CaMo2O4 [Pmmn] by r2SCAN+U shifted to the HSE06 gap => lowest photon energy with direct absorption coefficient α_dir ≥ 1 μm⁻¹ 2.86 eV, calculated blueshift of the absorption onset from the bandgap 0.05 eV, lowest photon energy with direct absorption coefficient α_dir ≥ 10 μm⁻¹ 3.37 eV, direct-transition absorption coefficient α(589 nm) 0.00 per μm, maximum theoretical PV efficiency for a 0.5-micrometer-thick absorber (direct absorption only) 6.1 %
Na3TeCl7 [Cm] by r2SCAN shifted to the HSE06 gap+SOC => lowest photon energy with direct absorption coefficient α_dir ≥ 1 μm⁻¹ 3.57 eV, calculated blueshift of the absorption onset from the bandgap 0.17 eV, lowest photon energy with direct absorption coefficient α_dir ≥ 10 μm⁻¹ 3.64 eV, direct-transition absorption coefficient α(589 nm) 0.00 per μm, maximum theoretical PV efficiency for a 0.5-micrometer-thick absorber (direct absorption only) 1.0 %
C13H16ClCuN3O3 [P-1] by r2SCAN+rVV10 shifted to the HSE06 gap => lowest photon energy with direct absorption coefficient α_dir ≥ 1 μm⁻¹ 3.97 eV, calculated blueshift of the absorption onset from the bandgap 0.85 eV, lowest photon energy with direct absorption coefficient α_dir ≥ 10 μm⁻¹ 4.70 eV, direct-transition absorption coefficient α(589 nm) 0.00 per μm, maximum theoretical PV efficiency for a 0.5-micrometer-thick absorber (direct absorption only) 0.7 %
Ba4FeNbO8 [P2_1/c] by r2SCAN+U shifted to the HSE06 gap => lowest photon energy with direct absorption coefficient α_dir ≥ 1 μm⁻¹ 4.33 eV, calculated blueshift of the absorption onset from the bandgap 0.36 eV, lowest photon energy with direct absorption coefficient α_dir ≥ 10 μm⁻¹ 4.94 eV, direct-transition absorption coefficient α(589 nm) 0.00 per μm, maximum theoretical PV efficiency for a 0.5-micrometer-thick absorber (direct absorption only) 0.0 %
Ba2NpO2(PO4)2 [C2/m] by r2SCAN shifted to the HSE06 gap => lowest photon energy with direct absorption coefficient α_dir ≥ 1 μm⁻¹ 4.51 eV, calculated blueshift of the absorption onset from the bandgap 0.81 eV, lowest photon energy with direct absorption coefficient α_dir ≥ 10 μm⁻¹ 4.77 eV, direct-transition absorption coefficient α(589 nm) 0.00 per μm, maximum theoretical PV efficiency for a 0.5-micrometer-thick absorber (direct absorption only) 0.0 %
BaSrNiF6 [P-31c] by r2SCAN+U shifted to the HSE06 gap => lowest photon energy with direct absorption coefficient α_dir ≥ 1 μm⁻¹ 7.99 eV, calculated blueshift of the absorption onset from the bandgap 1.49 eV, lowest photon energy with direct absorption coefficient α_dir ≥ 10 μm⁻¹ 8.23 eV, direct-transition absorption coefficient α(589 nm) 0.00 per μm, maximum theoretical PV efficiency for a 0.5-micrometer-thick absorber (direct absorption only) 0.0 %
Ba2H3At [P-3m1] by r2SCAN shifted to the HSE06 gap => lowest photon energy with direct absorption coefficient α_dir ≥ 1 μm⁻¹ 3.38 eV, calculated blueshift of the absorption onset from the bandgap 0.29 eV, lowest photon energy with direct absorption coefficient α_dir ≥ 10 μm⁻¹ 3.66 eV, direct-transition absorption coefficient α(589 nm) 0.00 per μm, maximum theoretical PV efficiency for a 0.5-micrometer-thick absorber (direct absorption only) 1.6 %
C7H7BN2O [P21/c] by r2SCAN+rVV10 shifted to the HSE06 gap => lowest photon energy with direct absorption coefficient α_dir ≥ 1 μm⁻¹ 3.81 eV, calculated blueshift of the absorption onset from the bandgap 0.03 eV, lowest photon energy with direct absorption coefficient α_dir ≥ 10 μm⁻¹ 3.91 eV, direct-transition absorption coefficient α(589 nm) 0.00 per μm, maximum theoretical PV efficiency for a 0.5-micrometer-thick absorber (direct absorption only) 0.2 %
CsNaSiH6 [P312] by r2SCAN shifted to the HSE06 gap => lowest photon energy with direct absorption coefficient α_dir ≥ 1 μm⁻¹ 3.78 eV, calculated blueshift of the absorption onset from the bandgap 0.82 eV, lowest photon energy with direct absorption coefficient α_dir ≥ 10 μm⁻¹ 4.68 eV, direct-transition absorption coefficient α(589 nm) 0.00 per μm, maximum theoretical PV efficiency for a 0.5-micrometer-thick absorber (direct absorption only) 0.9 %
stannane [C2/c] by r2SCAN+rVV10 shifted to the HSE06 gap => lowest photon energy with direct absorption coefficient α_dir ≥ 1 μm⁻¹ 6.34 eV, calculated blueshift of the absorption onset from the bandgap 0.50 eV, lowest photon energy with direct absorption coefficient α_dir ≥ 10 μm⁻¹ 6.77 eV, direct-transition absorption coefficient α(589 nm) 0.00 per μm, maximum theoretical PV efficiency for a 0.5-micrometer-thick absorber (direct absorption only) 0.0 %
tricalcium phosphate [Amm2] by r2SCAN shifted to the HSE06 gap => lowest photon energy with direct absorption coefficient α_dir ≥ 1 μm⁻¹ 6.98 eV, calculated blueshift of the absorption onset from the bandgap 0.58 eV, lowest photon energy with direct absorption coefficient α_dir ≥ 10 μm⁻¹ 7.75 eV, direct-transition absorption coefficient α(589 nm) 0.00 per μm, maximum theoretical PV efficiency for a 0.5-micrometer-thick absorber (direct absorption only) 0.0 %
NiMn5O12 [C2/m] by r2SCAN+U+rVV10 shifted to the HSE06 gap => lowest photon energy with direct absorption coefficient α_dir ≥ 1 μm⁻¹ 3.01 eV, calculated blueshift of the absorption onset from the bandgap 0.16 eV, lowest photon energy with direct absorption coefficient α_dir ≥ 10 μm⁻¹ 3.09 eV, direct-transition absorption coefficient α(589 nm) 0.00 per μm, maximum theoretical PV efficiency for a 0.5-micrometer-thick absorber (direct absorption only) 4.2 %